Simulation summary

Compound & Symmetry & System & Theory & Remark & Substitution energy [eV] \\
\hline
rhombohedral Nb₃Mo₃CoAl & #146 & Fe incorporated on the Co sublattice, substitution level 1/4 & HSE06 & doubtful: it includes the strain energy of another functional's geometry & 0.17 \\
pyrite-type ruthenium(IV) oxide & - & vanadium incorporated on the Ru sublattice, substitution level 1/8 & LAK & doubtful: it includes the strain energy of another functional's geometry & -3.29 \\
tetragonal RuAl₂ & #139 & Hf incorporated on the Ru sublattice, substitution level 1/9 & PBEsol & doubtful & 3.19 \\
chalcopyrite CuGaTe2 & I-42d & Au substituting for Ga, 1 in 8 & SevenNet-0 (machine-learned potential) & - & 0.66 \\
cotunnite hafnia & - & Te incorporated on the Hf sublattice, substitution level 1/8 & PBEsol & - & 8.03 \\
cubic Mo₃Ni₂N & #213 & C incorporated on the N sublattice, substitution level 1/4 & LDA & doubtful: it includes the strain energy of another functional's geometry & 1.92 \\
SrAuAs & P-6m2 & Hg substituting for Au (site 2 of 2), 1 in 12 & HSE06 & - & 1.09 \\
triclinic tellurium tetraiodide (TeI₄) & #2 & Se incorporated on the I sublattice (1-fold site), substitution level 1/24 & HSE06+D3(BJ) & - & 1.79 \\
monoclinic Ti₅NbC₃ & #12 & Hf incorporated on the Ti sublattice (site 2 of 4), substitution level 1/20 & MS0 & doubtful: it includes the strain energy of another functional's geometry & 0.23 \\
hexagonal HfNb₂N₃ & #187 & C incorporated on the N sublattice (site 1 of 3), substitution level 1/24 & optPBE-vdW & doubtful: it includes the strain energy of another functional's geometry & 1.40 \\
D022 vanadium trialuminide & - & Be incorporated on the Al sublattice (site 2 of 2), substitution level 1/27 & r²SCAN+SOC & - & 0.59 \\
trigonal CaMgZn₂Al₂ & #164 & Ag incorporated on the Zn sublattice, substitution level 1/12 & mBEEF & doubtful: it includes the strain energy of another functional's geometry & -0.36 \\
cubic nickel orthosilicate (Ni₂SiO₄) & #227 & Mn incorporated on the Ni sublattice, substitution level 1/8 & PBEsol & - & -1.28 \\
monoclinic In₇As₅Sb₂ & #8 & Ge incorporated on the As sublattice (site 1 of 5), substitution level 1/15 & BEEF-vdW & - & 1.03 \\
triclinic In₆P₂As₃Sb & #1 & S incorporated on the P sublattice (site 1 of 2), substitution level 1/4 & LDA & doubtful & -0.40 \\
15R-SiC & R3m & Te substituting for Si (site 4 of 5), 1 in 35 & r²SCAN+D3(BJ)-ATM & - & 7.57 \\
trigonal tantalum disilicide (TaSi₂) & #151 & Bi incorporated on the Ta sublattice, substitution level 1/9 & PBEsol & - & 6.11 \\
tetragonal CaCo₂SiGe & #107 & Zn incorporated on the Si sublattice, substitution level 1/5 & LDA & doubtful: it includes the strain energy of another functional's geometry & 1.68 \\
C40 chromium disilicide & #180 & Li incorporated on the Si sublattice, substitution level 1/18 & PBEsol & doubtful & 0.96 \\
hexagonal BaSi₄O₉ & #188 & Se incorporated on the O sublattice (3-fold site), substitution level 1/18 & r2SCAN & doubtful & 5.02 \\
Cu2ZnGeTe4 & I-42m & Ga substituting for Cu, 1 in 8 & HSE06 & - & 1.01 \\
hexagonal TiGa₆ & #194 & Nb incorporated on the Ti sublattice, substitution level 1/6 & PBEsol & - & 0.58 \\
tetragonal Sr₂IrCoSi₂ & #115 & Fe incorporated on the Ir sublattice, substitution level 1/4 & AM05 & doubtful: it includes the strain energy of another functional's geometry & 1.04 \\
CsNa2As & Pmmn & Li substituting for Na, 1 in 16 & r²SCAN+D3(BJ)-ATM & - & -0.20 \\
trigonal Ga₂AlAs₂Sb & #156 & Si incorporated on the As sublattice (site 1 of 4), substitution level 1/12 & HSE06 & - & 1.57 \\
rhombohedral La₂Pd₆B & #166 & Al incorporated on the B sublattice, substitution level 1/4 & PET-OMat-S (machine-learned potential) & - & -1.26 \\
L12 TiAl3 & Pm-3m & Mo substituting for Ti, 1 in 8 & HSE06 & doubtful & 1.33 \\
orthorhombic ordered In₀.₅Ga₀.₅Sb & #21 & Hg incorporated on the In sublattice, substitution level 1/8 & PET-OMat-S (machine-learned potential) & - & 0.21 \\
Zr5AlPb2 & C2/c & Ge substituting for Al, 1 in 4 & r2SCAN & - & -0.96 \\
rhombohedral Ti₃Pd₄ & #148 & Co incorporated on the Pd sublattice (8-fold site), substitution level 1/16 & HSE06 & - & 1.12 \\
monoclinic La₆Sb₅Se & #12 & Y incorporated on the La sublattice (site 1 of 2), substitution level 1/18 & HSE06 & - & 0.39 \\
tetragonal Nb₅Se₄ & #87 & N incorporated on the Se sublattice, substitution level 1/12 & SevenNet-l3i5 (machine-learned potential) & - & 0.61 \\